First-principles data

BaLaAuSeS₂ (Cmcm, no. 63), self-localized hole by r2SCAN+rVV10 (remark: no self-trapped carrier was found) => trapping energy 0.00 eV
TmCuGe (P6₃/mmc, no. 194), (0001) slab, terminated by a half-occupied layer of Tm over CuGe by r²SCAN => surface energy 1.6 J/m²
LuTaO₄ (I4₁/a, no. 88), (112) slab, terminated by O over 2 O, O and Lu₂Ta₂ by r²SCAN => outer atoms move out from slab middle (O) 0.22 Å
BaZr2F10 (C2/c), Gd on Ba's site by r2SCAN with HSE06 band edges (remark: further charges may be stable) => emission width at 300 K (hole capture at charge 0) 0.77 eV
B₄C (Cm, no. 8), Cl on the C site, crystallographic site 2a located at 0.57, 0, 0.92 by DD-RSH-CAM => transition level above valence band (+3/+2) 0.84 eV, transition level below conduction band (+3/+2) 3.18 eV, transition level above valence band (+2/+1) 1.32 eV, transition level below conduction band (+2/+1) 2.70 eV, transition level above valence band (+1/0) 2.32 eV, transition level below conduction band (+1/0) 1.70 eV
K₃La(AsO₄)₂ (P2₁, no. 4), (100) slab, terminated by K over O by r²SCAN => outer atoms move out from slab middle (K) -0.22 Å
NiAs-type MgTe (P6₃/mmc, no. 194), (101̄2) slab, terminated by Te over 2 Mg by r2SCAN+rVV10 => filled surface states above valence top 0.13 eV, tensile surface stress averaged over directions 0.9 N/m
Ca2Ga2Se2S3 (P-3m1) by r2SCAN+rVV10 => exfoliation energy 15.3 meV/Å², exfoliation energy 23 meV/atom, exfoliation energy from a better stacking 15.6 meV/Å², layer ionisation energy 5.88 eV, layer electron affinity 4.37 eV
AgCuIn2S4 (I-4), (110) surface, ending in CuInS2 over S, from the bulk band edges by HSE06 => ionization energy 6.1 eV
monoclinic Y2O3 (C2/m), interstitial Y, in the growth that favours it most by r2SCAN with HSE06 band edges => formation energy with Fermi level at valence band top (charge +3) -8.94 eV, formation energy with Fermi level at valence band top (charge +2) -4.42 eV, formation energy with Fermi level at valence band top (charge +1) 0.45 eV
GdNHBr (P6₃mc, no. 186) by r2SCAN+rVV10 => energy above hull 0.0 meV/atom, cohesive energy 4.75 eV/atom, density 5.99 g/cm³
CaSb₂F₈ (C2/m, no. 12), Ca_Sb–Sb_Ca double antisite, charge: 0 by r2SCAN+rVV10 => energy to exchange two nearby atoms 1.05 eV
Heusler ScNi₂Sn (Fm3̄m, no. 225), (100) slab, terminated by a half-occupied layer of Ni over ScSn by r²SCAN => outer atoms move out from slab middle (Ni) -0.33 Å
Ge₃SeS₂ (P2₁/m, no. 11), F on the Se site, growth conditions giving the lowest defect formation energy by r2SCAN+rVV10 with HSE06 band edges => formation energy with Fermi level at valence band top (charge +1) 0.55 eV, formation energy with Fermi level at valence band top (charge -1) 1.59 eV
Eu₅Sn₃H (I4/mcm, no. 140), (102) slab, terminated by Eu over Sn by r²SCAN => work function 3.0 eV
Ni₃Pd₂ (R3̄m, no. 166), (011̄2) slab, terminated by a half-occupied layer of Ni over Ni and Pd by r²SCAN => moment within spheres of topmost atoms (Ni) 0.91 μB
Cu2GaAlSe2S2 (C2), N on Se's site by DD-RSH-CAM (remark: further charges may be stable) => transition level above valence band (0/-1) 1.19 eV, transition level below conduction band (0/-1) 1.64 eV
Co7Ni3 (Amm2), (001) surface, ending in CoNi over 2 Co by r²SCAN => work function 4.5 eV
monoclinic ZrO₂ (P2₁/c, no. 14), defect pair of Mg on the Zr site and Sc on the Zr site by HSE06 => net spin moment (charge -1) 0 μB, net spin moment (charge -3) 0 μB
Bi₁₄Mo₅O₃₆ (C2, no. 5), (100) slab, terminated by BiO over O, from the bulk band edges by r²SCAN => ionization energy 6.3 eV
β-Ga₂O₃, defect pair of C on the O site and Mg on the Ga site by HSE06 => binding energy (positive if they attract) (C_O(+3) + Mg_Ga(-1) → C_O–Mg_Ga(+2)) 1.13 eV, binding energy (positive if they attract) (C_O(+1) + Mg_Ga(-1) → C_O–Mg_Ga(0)) 0.40 eV, binding energy (positive if they attract) (C_O(0) + Mg_Ga(-1) → C_O–Mg_Ga(-1)) -1.06 eV, binding energy (positive if they attract) (C_O(-1) + Mg_Ga(-1) → C_O–Mg_Ga(-2)) -1.19 eV
monoclinic HfO₂ (P2₁/c, no. 14), defect pair of Mg on the Hf site and W on the Hf site by HSE06 (remark: the host may rearrange around Mg_Hf–W_Hf(+2); the host may rearrange around Mg_Hf(+2)) => binding energy (positive if they attract) (Fermi level at the host's own trapped hole's level) -0.23 eV
CrB-type SrSi (Cmcm), (001) surface, ending in half a plane of SrSi over SrSi by r²SCAN => outer atoms move out from slab middle (Sr) 0.05 Å, outer atoms move out from slab middle (Si) -0.16 Å
V₂WO₈ (Cm, no. 8), F on the O site, crystallographic site 2a located at 0.0, 0, 0.62 by r2SCAN with HSE06 band edges (remark: further charges may be stable) => emission width at 300 K (hole capture at charge 0) 0.55 eV